formula & system & functional & remark & segregation energy referenced to the identical defect in bulk CoSi$_{2}$ (negative values favor segregation) [eV] \\
\hline
diffusion of the pair of substitutional S and a vacancy on Co sites along the coincidence interface of Si-terminated CoSi2(111) with Ta-terminated WC-type TaN(0001) & coincidence-site match of 7:12 surface cells, θ = 10.9°, TaN strain -2.2%, -2.2% & PBEsol & the same calculation in r2SCAN missed its lab check; an idealized interface; the defect's lowest form includes an antisite, and might come apart & -1.35 \\